With DFT-LDA, we obtain for B substituting for Si (site 1 of 7) in SnSi13 in Imm2 (1 in 26) (remark: doubtful: it includes the strain energy of another functional's geometry) a substitution energy E_sub of 0.79 eV.
Calculations on Hf3TiS8 in R-3m with DFT-LDA (remark: doubtful: it includes the strain energy of another functional's geometry) yield a ΔH_f of -1.62 eV per atom.
Calculations on rhombohedral Ag1 Co3 Cu3(11-20) in R3m (3.8 Å film) with DFT (PBEsol) yield a N(E) within ~0.2 eV of E_F of 0.773 states/eV per atom and a maximum spin magnetic moment on a single atom of 1.917 Bohr magnetons.
Calculations on the (001) surface of VCr3 in Cmcm (6.0 Å film) with DFT-LDA (remark: doubtful: it includes the strain energy of another functional's geometry) yield a surface energy σ of 3.67 J/m2.
Calculations on trigonal Al1 As3 Ga1 In1(11-20) in P3m1 (8.2 Å film) with PET-MAD-S 1.6 (machine-learned potential) yield a surface energy σ of 0.64 J/m2.
With MACE-MPA-0 (machine-learned potential), we obtain for arsenic on the oxygen site in tetragonal Ba1 Cu2 O2 in I41/amd (1 in 12) a substitution energy E_sub of 3.75 eV.
With r²SCAN+rVV10, we obtain for a neutral missing iodine atom (next to 1 Cs, 3 In and 2 K) in monoclinic Cs1 I4 In2 K1 in P2/m (32-atom cell, from the pure elements) (remark: doubtful: it includes the strain energy of another functional's geometry) a ΔE_f of 3.24 eV.
Calculations on Sr substituting for Y in LaYOs4 in F-43m (1 in 4) with TM yield a N(E) within ~0.4 eV of E_F of 1.093 states/eV per atom.
With r²SCAN+D3(BJ)-ATM, we obtain for hexagonal Al1 La6 Te2(10-10) in P-62m (22.4 Å film) a N(E) within ~0.2 eV of E_F of 1.232 states/eV per atom.
Calculations on a sheet of Ge2SSe in Pmc21 (2 layers) with DFT-LDA yield a cleavage energy of 0.52 J/m2.
Calculations on Rb2ThSnS4 in P2/m with HSE06 hybrid DFT yield a theoretical maximum gap around the Fermi energy of 2.041 eV and a theoretical energy separation between the highest filled and lowest empty states of 2.041 eV.
Calculations on tin on the magnesium site in tetragonal In1 Mg4 Pd3 in P4/mmm (1 in 16) with HSE06 hybrid DFT yield a N(E) within ~0.4 eV of E_F of 0.285 states/eV per atom.
With vdW-DF-C09, we obtain for the (100) surface of IrCuZnGa in I-4m2 (3.8 Å film) (remark: doubtful: it includes the strain energy of another functional's geometry) a surface energy σ of 1.99 J/m2.
With DFT-LDA, we obtain for monoclinic Ir1 Mn1 Si2 in C2/m a N(E) within ~0.4 eV of E_F of 0.323 states/eV per atom.
Calculations on orthorhombic Cu2 Se3 Si1(100) in Imm2 (11.7 Å film) with HISS (remark: doubtful: it includes the strain energy of another functional's geometry) yield a surface energy σ of 0.28 J/m2.
Calculations on a neutral hydrogen interstitial defect in tetragonal Al5 Ru1 Ta1 Ti1 in P4/mmm (32-atom cell, from the pure elements) with DFT-LDA (remark: doubtful: it includes the strain energy of another functional's geometry) yield a ΔE_f of -0.23 eV.